Simulation summary

compound; space group; method; result; experiment
ScZr2Si4Te2; #139; DFT (r2SCAN); "crystal density 5.07 g/cm^3; E_coh per atom 5.01 eV/atom; DOS at the Fermi level 0.234 per eV per atom"; -
Cr2IBrCl2; Pm; r2SCAN+rVV10; "crystal density 3.96 g/cm^3; formation energy ΔE_cp relative to the most competing phases 29 meV/atom; E_coh per atom 3.27 eV/atom"; -
TlO(NO3); #54; r2SCAN+rVV10; "crystal density 6.79 g/cm^3; formation energy ΔE_cp relative to the most competing phases 77 meV/atom; E_coh per atom 3.56 eV/atom"; -
Li4V2O5; #12; DFT (r2SCAN); "crystal density 3.71 g/cm^3; formation energy ΔE_cp relative to the most competing phases 45 meV/atom; E_coh per atom 5.09 eV/atom"; -
AgBe71; #189; DFT (PBEsol); "crystal density 2.15 g/cm^3; DOS at the Fermi level 0.08 per eV per atom"; -
ZnSO4; #63; DFT (r2SCAN); "crystal density 4.03 g/cm^3; formation energy ΔE_cp relative to the most competing phases -52 meV/atom; E_coh per atom 4.20 eV/atom"; "ZnSO4 (Pnma): cohesive energy = 2389 kJ/mol (atomisation enthalpy at 298 K); ZnSO4 (orthorhombic, Pnma): density = 3.8 g/cm³ (298 K)"
BaFe2Al9; #191; DFT (r2SCAN); "crystal density 3.76 g/cm^3; formation energy ΔE_cp relative to the most competing phases -14 meV/atom; E_coh per atom 3.91 eV/atom; DOS at the Fermi level 0.46 per eV per atom"; density = 3.64 g/cm³ (single crystal, measured density)
Na2Ru3Rh3P5; #119; r2SCAN+rVV10; "crystal density 6.94 g/cm^3; E_coh per atom 5.14 eV/atom; DOS at the Fermi level 0.316 per eV per atom"; -
Tb6Ni2Sn; #71; DFT (r2SCAN); "crystal density 8.59 g/cm^3; DOS at the Fermi level 0.85 per eV per atom"; -
Ba2Pd; #225; r2SCAN+rVV10; "crystal density 5.57 g/cm^3; formation energy ΔE_cp relative to the most competing phases 11 meV/atom; E_coh per atom 3.37 eV/atom; DOS at the Fermi level 0.54 per eV per atom"; -
defect chalcopyrite ZnGa2Se4; -; r2SCAN+rVV10; "crystal density 5.20 g/cm^3; formation energy ΔE_cp relative to the most competing phases -28 meV/atom; E_coh per atom 3.40 eV/atom"; density = 5.21 g/cm³ (defect chalcopyrite, structure uncertain)
Ba5Nb2O10; P1; DFT (r2SCAN); "crystal density 5.02 g/cm^3; E_coh per atom 6.07 eV/atom"; -